First-principles data

LaBiO₃ (space group R3c, No. 161); DFT-r2SCAN; ion-clamped dielectric constant (r²SCAN): 5.09